{"compound": "Ag₂ZnIn", "space_group": "#63", "method": "r²SCAN+rVV10", "shear modulus [GPa]": 30, "Young's modulus [GPa]": 81}
{"compound": "YFeSi₂", "space_group": "#63", "system": "(010) surface plane, nonmagnetic calculation", "method": "PBEsol", "surface energy [J/m²]": 1.57}
{"compound": "TaFe2As3", "space_group": "P-6m2", "method": "r²SCAN+rVV10", "largest atomic moment [μB]": 2.42, "magnetisation [T]": 0.00, "size of the spin polarisation at Fermi level [%]": 0.00, "lead of parallel spins over the best other order [meV per magnetic atom]": -72}
{"compound": "Bi₃Sb₅Te₃Se₉", "space_group": "#11", "method": "r²SCAN+rVV10", "density [g/cm³]": 6.37, "cohesive energy [eV/atom]": 2.96}